Within r2SCAN+rVV10, francium protactinium selenide (Fr3PaSe8) in I-42m is found to have an average partial charge on francium by Bader partitioning of 0.82 e, an average partial charge on protactinium by Bader partitioning of 2.12 e and an average partial charge on selenium by Bader partitioning of -0.57 e.
Within DFT (r2SCAN), barium tantalum fluoride (BaTa2F11) in Ibam is found to have an average partial charge on barium by Bader partitioning of 1.80 e, an average partial charge on tantalum by Bader partitioning of 3.09 e and an average partial charge on fluorine by Bader partitioning of -0.73 e.
Within DFT (r2SCAN), Pa3Pd2Si4 in C2/m is found to have an average partial charge on protactinium by Bader partitioning of 1.66 e, an average partial charge on palladium by Bader partitioning of -1.29 e and an average partial charge on silicon by Bader partitioning of -0.60 e.
barium palladium phosphide (Ba6Pd2P) in Pnnm was studied in DFT (r2SCAN), where its average partial charge on barium by Bader partitioning equals 0.90 e, its average partial charge on palladium by Bader partitioning equals -1.73 e and its average partial charge on phosphorus by Bader partitioning equals -1.93 e.
Within DFT (r2SCAN), zirconium titanium oxide (Zr5Ti7O24) in P2 is found to have an average partial charge on zirconium by Bader partitioning of 2.70 e, an average partial charge on titanium by Bader partitioning of 2.36 e and an average partial charge on oxygen by Bader partitioning of -1.25 e.
orthorhombic BiNbO4 was studied in DFT (r2SCAN), where its average partial charge on bismuth by Bader partitioning equals 2.00 e, its average partial charge on niobium by Bader partitioning equals 2.88 e and its average partial charge on oxygen by Bader partitioning equals -1.22 e.
Within DFT (r2SCAN), C6CrCs2LiN6 in P21/c is found to have an average partial charge on cesium by Bader partitioning of 0.92 e, an average partial charge on lithium by Bader partitioning of 0.92 e, an average partial charge on chromium by Bader partitioning of 1.65 e, an average partial charge on carbon by Bader partitioning of 0.71 e and an average partial charge on nitrogen by Bader partitioning of -1.44 e.
Within r2SCAN+rVV10, Sr2CeThP4 in P2/m is found to have an average partial charge on strontium by Bader partitioning of 1.44 e, an average partial charge on cerium by Bader partitioning of 1.74 e, an average partial charge on thorium by Bader partitioning of 2.09 e and an average partial charge on phosphorus by Bader partitioning of -1.68 e.
Within DFT (r2SCAN), B8O in P21/m is found to have an average partial charge on boron by Bader partitioning of 0.21 e and an average partial charge on oxygen by Bader partitioning of -1.67 e.
Within DFT (r2SCAN), S3SiY in P21/c is found to have an average partial charge on yttrium by Bader partitioning of 2.08 e, an average partial charge on silicon by Bader partitioning of 2.02 e and an average partial charge on sulfur by Bader partitioning of -1.37 e.
calcium magnesium phosphide (CaMg5P4) in P-3m1 was studied in DFT (r2SCAN), where its average partial charge on calcium by Bader partitioning equals 1.47 e, its average partial charge on magnesium by Bader partitioning equals 1.63 e and its average partial charge on phosphorus by Bader partitioning equals -2.40 e.
Cs2CeFe2O6 in R-3m was studied in r2SCAN+U, where its average partial charge on cesium by Bader partitioning equals 0.85 e, its average partial charge on cerium by Bader partitioning equals 2.43 e, its average partial charge on iron by Bader partitioning equals 1.68 e and its average partial charge on oxygen by Bader partitioning equals -1.25 e.
Within DFT (r2SCAN), YZr3Ru4 in R-3m is found to have an average partial charge on yttrium by Bader partitioning of 1.54 e, an average partial charge on zirconium by Bader partitioning of 1.55 e and an average partial charge on ruthenium by Bader partitioning of -1.54 e.
Within DFT (r2SCAN), Sc8CuIn3 intermetallic in P63mc is found to have an average partial charge on scandium by Bader partitioning of 1.27 e, an average partial charge on copper by Bader partitioning of -2.76 e and an average partial charge on indium by Bader partitioning of -2.47 e.
Within DFT (r2SCAN), CaCu5-type Cu5Yb is found to have an average partial charge on ytterbium by Bader partitioning of 1.43 e and an average partial charge on copper by Bader partitioning of -0.29 e.
Within DFT (r2SCAN), thallium mercury zinc fluoride (Tl3HgZn2F9) in P-3m1 is found to have an average partial charge on thallium by Bader partitioning of 0.89 e, an average partial charge on mercury by Bader partitioning of 1.31 e, an average partial charge on zinc by Bader partitioning of 1.52 e and an average partial charge on fluorine by Bader partitioning of -0.78 e.
titanium indium nitride (Ti2InN) in R-3m was studied in DFT (r2SCAN), where its average partial charge on titanium by Bader partitioning equals 1.41 e, its average partial charge on indium by Bader partitioning equals -0.87 e and its average partial charge on nitrogen by Bader partitioning equals -1.95 e.
CaMgRh4 intermetallic in F-43m was studied in DFT (r2SCAN), where its average partial charge on calcium by Bader partitioning equals 1.34 e, its average partial charge on magnesium by Bader partitioning equals 1.60 e and its average partial charge on rhodium by Bader partitioning equals -0.74 e.
copper aluminum chromium oxide (Cu2AlCrO4) in P-3m1 was studied in r2SCAN+U, where its average partial charge on copper by Bader partitioning equals 0.58 e, its average partial charge on aluminum by Bader partitioning equals 2.58 e, its average partial charge on chromium by Bader partitioning equals 1.84 e and its average partial charge on oxygen by Bader partitioning equals -1.40 e.
Within DFT (r2SCAN), K3Ge(OH)S3·H2O in P-1 is found to have an average partial charge on potassium by Bader partitioning of 0.85 e, an average partial charge on germanium by Bader partitioning of 1.66 e, an average partial charge on oxygen by Bader partitioning of -1.28 e, an average partial charge on hydrogen by Bader partitioning of 0.58 e and an average partial charge on sulfur by Bader partitioning of -1.12 e.
Within DFT (r2SCAN), indium sulfide (In2S3) in C2/m is found to have an average partial charge on indium by Bader partitioning of 1.43 e and an average partial charge on sulfur by Bader partitioning of -0.95 e.
Within DFT (r2SCAN), Sc3Ni2Sn4 intermetallic in C2/m is found to have an average partial charge on scandium by Bader partitioning of 1.49 e, an average partial charge on nickel by Bader partitioning of -0.65 e and an average partial charge on tin by Bader partitioning of -0.79 e.
cesium rhenium chloride (CsReCl6) in C2/c was studied in r2SCAN+rVV10, where its average partial charge on cesium by Bader partitioning equals 0.88 e, its average partial charge on rhenium by Bader partitioning equals 1.99 e and its average partial charge on chlorine by Bader partitioning equals -0.48 e.
Within DFT (r2SCAN), NiInTaSe3 in P21/m is found to have an average partial charge on nickel by Bader partitioning of 0.14 e, an average partial charge on indium by Bader partitioning of 0.64 e, an average partial charge on tantalum by Bader partitioning of 1.73 e and an average partial charge on selenium by Bader partitioning of -0.84 e.
CaScPt2Zn2 intermetallic in P-3m1 was studied in DFT (r2SCAN), where its average partial charge on calcium by Bader partitioning equals 1.44 e, its average partial charge on scandium by Bader partitioning equals 1.65 e, its average partial charge on platinum by Bader partitioning equals -1.60 e and its average partial charge on zinc by Bader partitioning equals 0.06 e.
VAl28 intermetallic in I-43m was studied in DFT (r2SCAN), where its average partial charge on vanadium by Bader partitioning equals 0.61 e and its average partial charge on aluminum by Bader partitioning equals -0.02 e.
Within r2SCAN+rVV10, CsCu3TiSe4 in P21/m is found to have an average partial charge on cesium by Bader partitioning of 0.82 e, an average partial charge on copper by Bader partitioning of 0.34 e, an average partial charge on titanium by Bader partitioning of 1.60 e and an average partial charge on selenium by Bader partitioning of -0.86 e.
RhPdCuZn intermetallic in F-43m was studied in DFT (r2SCAN), where its average partial charge on rhodium by Bader partitioning equals -0.35 e, its average partial charge on palladium by Bader partitioning equals -0.36 e, its average partial charge on copper by Bader partitioning equals 0.22 e and its average partial charge on zinc by Bader partitioning equals 0.49 e.
Sc3Pd2In3 intermetallic in P-62m was studied in DFT (r2SCAN), where its average partial charge on scandium by Bader partitioning equals 1.55 e, its average partial charge on palladium by Bader partitioning equals -1.52 e and its average partial charge on indium by Bader partitioning equals -0.53 e.
Within DFT (r2SCAN), Mg2Ag9Zn intermetallic in P4/mmm is found to have an average partial charge on magnesium by Bader partitioning of 1.57 e, an average partial charge on silver by Bader partitioning of -0.38 e and an average partial charge on zinc by Bader partitioning of 0.31 e.
Pd4PtCu5 intermetallic in P4/mmm was studied in DFT (r2SCAN), where its average partial charge on palladium by Bader partitioning equals -0.25 e, its average partial charge on platinum by Bader partitioning equals -0.44 e and its average partial charge on copper by Bader partitioning equals 0.29 e.
Within r2SCAN+rVV10, Cs3RbNp2Se6 in C2/m is found to have an average partial charge on cesium by Bader partitioning of 0.78 e, an average partial charge on rubidium by Bader partitioning of 0.77 e, an average partial charge on neptunium by Bader partitioning of 1.92 e and an average partial charge on selenium by Bader partitioning of -1.16 e.